La-Ir-Al compound LaIrAl (Pnma, #62), neutral vacancy on the Ir sublattice, 24-atom host supercell, chemical potentials taken from the elemental phases by r²SCAN => formation energy 2.19 eV
manganese palladium arsenide (MnPd5As) (P4/mmm, #123), Ge incorporated on the As sublattice, substitution level 1/4 by GGA-PBEsol => substitution energy -0.16 eV
Sr-Ca-Zn compound SrCa3Zn (Cm, #8), neutral native Sr interstitial, supercell of 30 atoms by r2SCAN+SOC => density of states within about 0.4 eV of the Fermi level 1.036 states/eV per atom
SnGe4Se4Te(11-20) surface (R3m, #160), 8.0 Å slab by HSE => calculated smallest direct gap 1.322 eV
LiFeSi2O6(110) surface (C2/c, #15), 12.6 Å slab by GGA-PBEsol (remark: not the ground state) => electron affinity 5.82 eV
Co2Ni3Cu (P-3m1), (0001) surface, 12.1 Å film by SOGGA (remark: doubtful: it includes the strain energy of another functional's geometry) => surface energy 2.21 J/m²
Y2SiSe (P4/mmm, #123), neutral vacancy on the Y sublattice (next to 2 Se and 4 Si), supercell of 32 atoms by r²SCAN => density of states within about 0.4 eV of the Fermi level 0.322 states/eV per atom
hafnium platinum silicide (HfPtSi2) (Pmn21, #31), (010)-oriented surface, 11.4 Å slab by GGA-PBEsol => surface energy 1.99 J/m²